Calculated properties

Calculations on Sn on Ru's site in amorphous Ru70Ta30 (mean over sites) with r2SCAN (remark: not checked against measurements; a learned potential made the glass; sites were chosen for an easy hop of the host's atom) yield a binding energy to a neighboring Ru vacancy (positive = attractive) of 0.68 eV. Calculations on the band of the antisymmetric Mo-Cl stretch of Cl bonded to Mo (2 modes per cell) at the reacting site before the step O-MoCl4* + H2O → O-MoCl3(OH)* + HCl (earlier: MoCl5 binds at O-H and loses Cl as HCl) on OH-terminated α-Al2O3(0001) with 15.3 bridging OH nm⁻² (slab model with a cell area of 1.4 nm²) with rev-vdW-DF2 (remark: not checked against measurements; less sure, as it couples to atoms that were held) yield an IR intensity per cell from the dynamic dipole normal to the surface of 3.0 km/mol. With HSE06, we obtain for an O vacancy with 2 N in place of 2 O beside it near the interface of amorphous SiO2 on amorphous InGaZnO4 (d_int = 0.3 Å (in a-SiO2, from interface #1)) (remark: one site in one model; the defect moves or rebonds away from this site) a total spin moment in charge state +1 of 1 μ_B and a max. Hirshfeld spin per atom (N, q = +1) of 0.76 μ_B. Calculations on CH2CH2I on the (111) surface of iridium precovered with 7.8 CO species per nm² (periodic surface cell of 1.03 square nanometres) with r2SCAN+rVV10//rev-vdW-DF2 (remark: the same calculation in rev-vdW-DF2 missed its lab check on clean surfaces; the layer rearranges into a higher form than its reference, and a lower one may exist) yield a formation energy w.r.t. CH4(g) + HI(g) + H2(g) of 1.28 eV and a shift in adsorption energy vs. the clean surface (positive if weaker) of 0.94 eV. Calculations on a top Ti atom (originally bonded to 5 O) carrying 4 CF3COO (the surface has 4 H on its O atoms) on clean anatase TiO2 (101) slab (in-plane supercell area: 1.55 nm2) with r2SCAN+rVV10 (remark: a state may be metastable) yield a QTAIM charge of the Ti atom of 2.33 e, a Σq_Bader over the ligands of -2.84 e, a Δz of the Ti atom (positive outward) of 2.64 Å, a shortest Ti–surface bond length of 1.66 Å and a number of remaining Ti–surface bonds of 1. With PBE0-D3(BJ)/SMD//B3LYP-D4, we obtain for scission of the Si-O bond of Si(CH2CH2CF3)(CH3)2-OSiH3 by water in aqueous medium, with Si(CH2CH2CF3)(CH3)2-OSiH3 a cluster model of a silylated oxide or low-k film (associative reaction in pure water with 3 more waters included explicitly) (remark: this method missed its lab check; the change with temperature is unreliable) a common logarithm of the transition-state theory (TST) rate per bond per second in pure water at 80 °C of -10.8 and a common logarithm of the transition-state theory (TST) rate per bond per second in pure water at 160 °C of -8.1. Calculations on Bi_C in B4C in Cm (Wyckoff 2a site, 6-fold coordinated by B, mean neighbour distance 1.74 Å) with DD-RSH-CAM (remark: this method missed its lab check) yield a maximum stable charge state of 1 e and a lowest value of q among the stable charge states of -1 e. With r2SCAN+rVV10, we obtain for the reaction O-H* + InMe3 → O-InMe2* + CH4 (first ligand exchange) on hydroxylated ZrO2(-111) (monoclinic) with 2.3 terminal OH, 2.3 bridging OH and 2.3 H2O per square nanometre (1.33 nm² simulation cell) a d(In-O) of the new bond, product of 2.14 Å. With LAK on r2SCAN geometries, we obtain for an O atom (bonded to 2 Ga and 1 Zn; 3.38 Å from the defect) at an O vacancy holding one H (charge -1; as H on metal; the missing O was bonded to 1 Ga and 2 Zn; nearest metals Zn at 1.5 Å, Zn at 2.1 Å, Ga at 2.7 Å, Ga at 2.9 Å and Ga at 3.4 Å) in gallium zinc oxide (amorphous, 1 Ga per 1 Zn) (remark: such values missed their lab check; a learned potential made the glass; metals trap two of the electrons) a nuclear quadrupole coupling constant C_Q of ¹⁷O of 4.58 MHz. Calculations on one adsorbed Pb atom on an W(110) substrate with RPBE (remark: the same calculation in r2SCAN+rVV10 missed its lab check on metal adatoms) yield an energy of adsorption from the free atom (negative for stable adsorption) of -3.591 eV. With PBEsol on HSE06 geometries, we obtain for interstitial Ti in zinc-blende GaAs in F-43m (charge +2, spin 1, about C3v symmetry, nucleus: As with 4 Ga at 2.49 to 2.56 Å and 1 Ti at 2.80 Å, 2.8 Å from the atom with the most spin, mean of 3 alike) a ⁷⁵As nuclear quadrupole coupling constant of 32.0 MHz and a net spin within the atom's Voronoi cell of 0.027 electrons. With r2SCAN+rVV10, we obtain for an adsorbed Au monomer on Cu(111) stretched biaxially by 3% a shortest distance to an Cu atom at the transition state of the lowest-barrier hop of 2.44 Å, a hTS of the easiest hop (zero at the clean surface's outermost atom) of 1.93 Å, a Bader charge at the transition state for the most favourable hop of -0.36 e and a Hirshfeld spin moment (absolute value) of the diffusing adatom at the top of the lowest hopping barrier of 0.00 μ_B.